| compound | symmetry | method | result |
|---|---|---|---|
| tetragonal FePd$_6$Te | P4/mmm | r2SCAN meta-GGA | average QTAIM charge of Fe 0.86 e; average QTAIM charge of Pd -0.19 e; average QTAIM charge of Te 0.31 e |
| cubic UNi$_2$Sn | Fm$\bar{3}$m | r2SCAN meta-GGA | average QTAIM charge of U 1.29 e; average QTAIM charge of Ni -0.56 e; average QTAIM charge of Sn -0.17 e |
| orthorhombic LaMnAl$_4$ | Pmma | r2SCAN meta-GGA | average QTAIM charge of La 1.21 e; average QTAIM charge of Mn -2.58 e; average QTAIM charge of Al 0.34 e |
| orthorhombic Sc$_5$ZrPd$_6$ | Immm | r2SCAN meta-GGA | average QTAIM charge of Sc 1.60 e; average QTAIM charge of Zr 1.62 e; average QTAIM charge of Pd -1.60 e |
| orthorhombic Mg$_3$Pt$_5$ | Pbam | r2SCAN meta-GGA | average QTAIM charge of Mg 1.63 e; average QTAIM charge of Pt -0.98 e |
| CaYIrO6 | P-31c | r2SCAN meta-GGA | average QTAIM charge of Ca 1.65 e; average QTAIM charge of Y 2.25 e; average QTAIM charge of Ir 2.43 e; average QTAIM charge of O -1.06 e |
| hexagonal Ba$_5$As$_3$ | P6$_3$/mcm | r2SCAN+rVV10 | average QTAIM charge of Ba 1.18 e; average QTAIM charge of As -1.87 e |
| cadmium chromium sulfide thiospinel | - | r2SCAN meta-GGA | average QTAIM charge of Cd 0.94 e; average QTAIM charge of Cr 1.43 e; average QTAIM charge of S -0.95 e |
| monoclinic Er$_2$Rh$_3$Ge$_5$ | C2/c | r2SCAN meta-GGA | average QTAIM charge of Er 1.68 e; average QTAIM charge of Rh -0.87 e; average QTAIM charge of Ge -0.15 e |
| cubic K$_2$HgSe | Fm$\bar{3}$m | r2SCAN+rVV10 | average QTAIM charge of K 0.77 e; average QTAIM charge of Hg -0.20 e; average QTAIM charge of Se -1.35 e |
| YScAg4 | P4/mmm | r2SCAN meta-GGA | average QTAIM charge of Y 1.65 e; average QTAIM charge of Sc 1.59 e; average QTAIM charge of Ag -0.81 e |
| tetragonal Sr$_2$Rh$_4$InSb$_3$ | P$\bar{4}$m2 | r2SCAN meta-GGA | average QTAIM charge of Sr 1.42 e; average QTAIM charge of Rh -0.80 e; average QTAIM charge of In 0.41 e; average QTAIM charge of Sb -0.01 e |
| monoclinic ordered RbLiPSe$_3$ | C2/m | r2SCAN+rVV10 | average QTAIM charge of Rb 0.83 e; average QTAIM charge of Li 0.88 e; average QTAIM charge of P 0.41 e; average QTAIM charge of Se -0.71 e |
| cubic YMgPdCu | F$\bar{4}$3m | r2SCAN meta-GGA | average QTAIM charge of Y 1.63 e; average QTAIM charge of Mg 1.51 e; average QTAIM charge of Pd -1.90 e; average QTAIM charge of Cu -1.24 e |
| cubic Ba$_2$TiSnO$_6$ | Fm$\bar{3}$m | r2SCAN meta-GGA | average QTAIM charge of Ba 1.58 e; average QTAIM charge of Ti 2.34 e; average QTAIM charge of Sn 2.54 e; average QTAIM charge of O -1.34 e |
| rhombohedral Ca$_3$In$_2$(SeO$_3$)$_6$ | R$\bar{3}$c | r2SCAN meta-GGA | average QTAIM charge of Ca 1.68 e; average QTAIM charge of In 2.03 e; average QTAIM charge of Se 2.05 e; average QTAIM charge of O -1.19 e |
| Ir2Zn2Ga | P4/mbm | r2SCAN meta-GGA | average QTAIM charge of Ir -0.86 e; average QTAIM charge of Zn 0.54 e; average QTAIM charge of Ga 0.63 e |
| Ba2As2O7 | P-1 | r2SCAN meta-GGA | average QTAIM charge of Ba 1.68 e; average QTAIM charge of As 2.77 e; average QTAIM charge of O -1.27 e |
| NbVMo2 | Fm-3m | r2SCAN meta-GGA | average QTAIM charge of Nb 0.51 e; average QTAIM charge of V 0.69 e; average QTAIM charge of Mo -0.60 e |
| orthorhombic ordered BaGa$_{0.5}$Al$_{1.5}$ | Pmm2 | r2SCAN meta-GGA | average QTAIM charge of Ba 1.22 e; average QTAIM charge of Ga -1.70 e; average QTAIM charge of Al -0.25 e |
| monoclinic ordered BaSb$_{0.5}$As$_{0.5}$ | Cm | r2SCAN+rVV10 | average QTAIM charge of Ba 1.26 e; average QTAIM charge of Sb -1.16 e; average QTAIM charge of As -1.35 e |
| La5NbN6 | C2/m | r2SCAN meta-GGA | average QTAIM charge of La 1.65 e; average QTAIM charge of Nb 2.26 e; average QTAIM charge of N -1.75 e |
| triclinic C$_9$H$_7$NaO$_7$ | P$\bar{1}$ | r2SCAN+rVV10 | average QTAIM charge of Na 0.90 e; average QTAIM charge of H 0.41 e; average QTAIM charge of C 0.56 e; average QTAIM charge of O -1.26 e |
| trigonal Sc$_2$Mg$_3$Cu$_4$ | P$\bar{3}$m1 | r2SCAN meta-GGA | average QTAIM charge of Sc 1.45 e; average QTAIM charge of Mg 1.47 e; average QTAIM charge of Cu -1.83 e |